DFT results

- amorphous InGaZnO4 of low density (4.75 g/cm³), O atom (bonded to 1 In, 2 Ga and 1 Zn; 3.90 Å from the defect) at interstitial H (charge +1; as a hydroxyl; nearest metals Zn at 2.5 Å, In at 2.6 Å, Zn at 2.6 Å, In at 2.8 Å and In at 3.0 Å): HSE06 on r2SCAN geometries (remark: such values missed their lab check; a learned potential made the glass) electric quadrupole coupling constant C_Q of the O-17 nucleus -3.54 MHz
- gas-phase abstraction from TiCl4 by SiH3 to form TiCl3 and SiH3Cl: ωB97M-V//ωB97X-D3(BJ) (remark: this method missed its lab check on transition metals' reaction enthalpies) heat of reaction ΔH at 298 K -115.8 kJ mol⁻¹, Gibbs free energy change for the reaction at 100 °C and 1 bar -122.0 kJ mol⁻¹, Gibbs free energy change for the reaction at 200 °C and 1 bar -123.2 kJ mol⁻¹, Gibbs free energy change for the reaction at 300 °C and 1 bar -124.3 kJ mol⁻¹, Gibbs free energy change for the reaction at 400 °C and 1 bar -125.3 kJ mol⁻¹
- NiSi2 [Fm-3m], Ni-site Co (CoNi): DFT-r2SCAN (remark: not checked against measurements) relaxation volume -3.5 Å^3, slope of the defect formation energy versus biaxial strain in the (001) plane (tensile positive) 21 meV/%, slope of defect formation energy vs. axial tensile strain, uniaxial stress in the [100] direction 6 meV/%
- 4H-SiC [P63mc], Ba on Si's site, on the 2a site with 4 C neighbours at a mean 1.88 Å: DFT-HSE06 (remark: the host's gap may be too narrow) (1-/2-) charge transition level above the VBM 1.91 eV, (1-/2-) charge transition level below the CBM 1.23 eV
- appearance of H⁺ from gaseous H3PO3 under electron impact (co-products: HOPHO2 + 2 e⁻), parent molecule: phosphonic acid: PBE0-D3(BJ)//ωB97X-D3(BJ) (remark: not checked against measurements) thermochemical threshold at 0 K 18.28 eV
- bare TiN(100), full inhibitor layer of hexafluoroacetylacetone (enol) (bound by Hhfac → C5HO2F6* + ½ H2), 1.78 nm² cell, 2.8 molecules per nm²: optB88-vdW//r2SCAN+rVV10 (remark: r2SCAN+rVV10 missed its lab check on layers' densities and losses; its electronic state is in doubt; the full layer is bonded otherwise than a lone molecule) mean ΔE_rxn per molecule -2.74 eV, ΔE_r of re-attaching the weakest-held molecule -2.04 eV
- isolated neutral He–As atom pair, lowest-energy electronic solution found, vs. two non-interacting atoms: scalar-relativistic PBE0 (remark: not checked against measurements) interatomic potential energy U(r) at r = 0.7 Å 56.80 eV, interatomic potential energy U(r) at r = 0.8 Å 34.40 eV, interatomic potential energy U(r) at r = 0.9 Å 21.22 eV, interatomic potential energy U(r) at r = 1 Å 13.43 eV, interatomic potential energy U(r) at r = 1.1 Å 8.809 eV, interatomic potential energy U(r) at r = 1.2 Å 6.044 eV
- tetragonal (P42/nmc) ZrO2 with Si on 6.25% of the cation sites, with the dopants filling adjacent cation planes in turn, normal to the polar phase's c axis, stress-free, Zr30Si2O64 cell: r2SCAN+rVV10 ECN of Si 4.0, average bond length of Si 1.669 Å, ECN of Zr 6.6, average bond length of Zr 2.146 Å, ECN of O 3.0, average bond length of O 2.084 Å
- amorphous HfO2 with 6.7 OH/nm², reaction O-[C4H12NSi]* + Hf(NEtMe)4 → O-Hf(NEtMe)3* + [C4H12NSi]NEtMe (Hf(NEtMe)4 = tetrakis(ethylmethylamido)hafnium) at a full inhibitor layer of bis(dimethylamino)dimethylsilane (bound by SiMe2(NMe2)2 + H* → SiC4H12N* + C2H7N; 1.7 per nm²), A = 1.19 nm² per cell: optB88-vdW//r2SCAN+rVV10 (remark: not checked against measurements; a higher saddle may lie on the way; from a constrained structure, not a true saddle; one patch of a glass that a learned potential made; other bonds change too; the true top may be higher) ΔE‡ relative to the separated reactants 0.61 eV, activation barrier relative to the adsorbed state 1.93 eV
- aqueous conversion of [Fe(C2H7O7P2)(OH)(H2O)4]⁺ (octahedral, sextet, ligand bound by 1 phosphoryl O, protonated at alcohol O and phosphoryl O ×3) to [Fe(C2H6O7P2)(H2O)4]⁺ (octahedral, sextet, ligand bound by 2 phosphoryl O, protonated at alcohol O and phosphoryl O ×2), balanced by liquid water; ligand, in any protonation state: 1-hydroxyethane-1,1-diphosphonate: r2SCAN-D4/SMD//B3LYP-D4 with no outer waters (remark: not checked against measurements) standard Gibbs free energy change at 25 °C -12.0 kJ mol⁻¹
- Si(001)-(2×1):H surface, apart from the reacting sites, reaction GeCl4(g) → GeCl3* + Cl* (dissociative adsorption) at the two atoms of one dimer (bare Si and bare Si), A = 2.36 nm² per surface cell: transition-state theory on rev-vdW-DF2//r2SCAN+rVV10 (remark: r2SCAN+rVV10 missed its lab check on barriers) log10 of the reaction rate per free site in s⁻¹ from the gas at 1 Torr and 400 °C 2.8, log10 of the reaction rate per free site in s⁻¹ from the gas at 1 Torr and 600 °C 2.6, log10 of the reaction rate per free site in s⁻¹ from the gas at 1 Torr and 800 °C 2.5, log10 of the reaction rate per free site in s⁻¹ from the gas at 1 Torr and 1000 °C 2.5, log10(k/s⁻¹) from the adsorbed state at 400 °C 11.0, log10(k/s⁻¹) from the adsorbed state at 600 °C 11.3
- bare W(110) versus amorphous Si3N4 with 4.3 NH2 and 4.3 NH per nm², initial uptake of HfCl4 after the inhibitor CF3COOH (100 Pa; a layer with a one-molecule gap in each cell wherever it stays), precursor at 10 Pa: transition-state theory on r2SCAN+rVV10 (no better than guessing on published processes) (remark: this method missed its lab check on sticking probabilities; first steps on ideal surfaces, not a film's selectivity; one patch of a glass that a learned potential made; the limits are for a further step that takes 1 s or no time; the slab has a lower form; this approach missed its lab check on selectivity; uptake on Si3N4 may be too high; uptake on W(110) is rough) lower limit of log10 of the uptake-rate ratio W(110)/Si3N4 at 350 °C 2.5, log10(uptake rate on W(110) / uptake rate on Si3N4) at 350 °C, upper limit 3.7
- solid Ti(C8H9)(C7H7) (C8H9 has SMILES C=CCc1ccc[cH-]1, C7H7 has SMILES C1=CC=C[CH-]C=C1), molecular crystal, space group P21/c, 4 formula units per primitive cell, hypothetical packing copied from the Zr analogue, an ordered model of a disordered crystal: rev-vdW-DF2 volumetric mass density 1.402 g/cm³, length of the crystallographic unique axis 7.810 Å
- amorphous SiCN:H with a hydrogen content of 39 at.% (simulation cell Si36N22C28H54), reaction Si-C + HBr → Si-Br + H-C of one molecule with one Si-C bond, one site picked for a low-lying TS, d(Si–C) = 1.92 Å, attacked Si bound to 2 N + 2 C, leaving C to 1 H + 3 Si, ∠Si–C–X = 93°, 102°, 146°: PBE0-D3(BJ) on r2SCAN+rVV10 geometries (remark: the glass is a bond-switching model) calculated supercell bandgap at the Γ point prior to insertion of the molecule 5.49 eV, calculated cell bandgap at the Γ point with the molecule adjacent, prior to reaction 5.54 eV, calculated cell bandgap at the Γ point after the reaction 5.20 eV
- bare (101) surface of anatase TiO2, surface O atom (bonded to 2 Ti, and to Hf of the adsorbate; level with the adsorbate-free surface's top heavy atom; one of 2 alike) beside the adsorbed product of the step HfCl3* → HfCl2* + Cl* (earlier: HfCl4 dissociates at its bond to Cl), adsorption density 0.86 nm⁻²: PBEsol ΔSCF on r2SCAN+rVV10 geometries (remark: its lab check passed, but had no case like this; the product may have lower forms) binding energy E_b of the oxygen 1s level with respect to the vacuum level of the surface without adsorbates (calibrated to one measured line) 536.14 eV, O 1s relative binding energy (substrate line set to zero) 0.47 eV
- a-SiO2 with 4.1 F/nm², reaction Si* + F* + Hhfac(g) → Si(hfac)* + HF(g) at a top Si atom (originally bonded to 3 O and 1 F), surface area of 1.45 nm² per cell: HSE06-D3(BJ)//r2SCAN+rVV10 (remark: not checked against measurements; one patch of a glass that a learned potential made) reaction energy of ligand uptake 0.72 eV
- C [Fd-3m], N on C's site next to interstitial C, in its lowest form at each charge: DD-r2SCAN (0/1-) charge transition level above the VBM 4.27 eV, shift per unit pressure of the (0/-1) defect level measured from the valence band edge, E_T − E_V 1 meV/GPa, d[E_C − ε(0/-1)]/dP 4 meV/GPa
- post-reaction complex of the abstraction RuF5 + H → RuF4 + HF in the gas phase, quintet: r2SCAN-D4//ωB97X-D3(BJ) (remark: not checked against measurements) relative enthalpy ΔH at 298 K (isolated reactants taken as zero) -307.1 kJ mol⁻¹
- amorphous In-Ga oxide (In:Ga = 1:1), Ga atom (bonded to 4 O; 3.35 Å from the defect) at interstitial H (charge -1; as a hydroxyl; nearest metals Ga at 2.5 Å, In at 2.6 Å, Ga at 2.8 Å, In at 3.2 Å and In at 3.3 Å): LAK on r2SCAN geometries (remark: such values missed their lab check; a learned potential made the glass; metals trap two of the electrons, and in HSE06 such forms are almost never as stable as charge +1) ⁷¹Ga NMR quadrupolar coupling parameter C_Q -23.5 MHz
- AlN, B–H complex (B_Al–H_i), charge +1, Cs symmetry, local vibrational mode: the 2nd highest of 3: DFT-r2SCAN harmonic wavenumber 969 cm-1, harmonic LVM frequency ω after D-for-H substitution at the defect 961 cm-1, harmonic vibrational frequency with the defect's ¹¹B replaced by ¹⁰B 995 cm-1
- the reaction Al(C2H5)3* + RuCl4* → Al(C2H5)3Cl* + RuCl3* on Al-terminated RuAl(100): harmonic transition-state theory on rev-vdW-DF2 (remark: this method missed its lab check on barriers; close to its periodic image, so may depend on the cell's size; only an estimate, as no saddle converged) log₁₀(k_1/s⁻¹), forward step, per site with θ = 1 for each adsorbed reactant, T = 200 °C 9.0, log₁₀(k_1/s⁻¹), forward step, per site with θ = 1 for each adsorbed reactant, T = 300 °C 9.7, log₁₀(k_1/s⁻¹), forward step, per site with θ = 1 for each adsorbed reactant, T = 400 °C 10.2
- amorphous mixed oxide of indium, gallium and zinc in the atomic proportions 1:3:6, O atom (neighbours Ga at 1.93 Å (which has 4 O), Zn at 2.00 Å (4 O), Zn at 2.00 Å (4 O), In at 2.51 Å (5 O); 2.87 Å from the defect) at an O vacancy (charge +2; the missing O was bonded to 1 In and 2 Zn; nearest metals In at 2.3 Å, Zn at 2.6 Å, Zn at 2.9 Å, Zn at 2.9 Å and Zn at 3.1 Å), 1 eV line broadening, absolute energy scale set by the measured peak of ZnO: LAK with a full core hole on r2SCAN geometries (remark: not checked against measurements; a learned potential made the glass) X-ray absorption cross-section σ at O K-edge peak 1 of 2 1.07 Mb, O K-edge absorption cross section at the 2nd of 2 peaks 0.43 Mb
- AlSb [F-43m], antiphase boundary on (112), mean of two inequivalent boundaries: DFT-r2SCAN (remark: not checked against measurements; the two boundaries charge each other, so it depends on their spacing) planar fault energy 603 mJ/m²
- S interstitial at the asymmetric 70° (10 -6 -4 1)/(8 -6 -2 -9) grain boundary in hcp Ru, site no. 69 of 76 in order of increasing energy from a machine-learning potential, 0.99 solutes per nm²: PBEsol + Landauer transport (remark: the same calculation in r2SCAN missed its lab check on pure metals' clean boundaries) change in specific resistance relative to the clean grain boundary 0.133 fΩ m², AR 0.895 fΩ m², ⟨R⟩ for electrons impinging from the (10 -6 -4 1) grain 55.8 %, ⟨R⟩ for electrons impinging from the (8 -6 -2 -9) grain 61.1 %, conductance per area from the Landauer formula 0.6527 ×10¹⁵ S/m²